* NaNbO3 in #38, uniaxial strain ε = -2% along [010]: DFT (PBEsol) cell length a 3.923 Å, lattice constant b 5.483 Å, unit-cell edge length c 5.700 Å, D_calc 4.439 g/cm^3, mean NN distance 2.014 Å, shortest Nb–neighbor distance in the first coordination shell 1.870 Å; vs observed: unstrained NaNbO3 (orthorhombic, Pbcm): density = 4.55 g/cm³
* BaMgTe2O7 in #40, uniaxial strain ε = -3% along [100]: DFT (PBEsol) (remark: doubtful) harmonic average of the effective mass of holes over crystal directions 1.442 m_e
* HfO2 in #137, +4.5% (001) biaxial strain, out-of-plane dimension fixed: DFT (r2SCAN) (remark: doubtful) harmonic average of the effective mass of holes over crystal directions 1.372 m_e
* Co5AgCu2 in Pm, +0.8% biaxial strain in the (100) plane: DFT (PBE) longest center-to-vertex distance in the Ag coordination polyhedron 2.645 Å, lattice strain Δd/d_0 of the (100) planes -0.733 %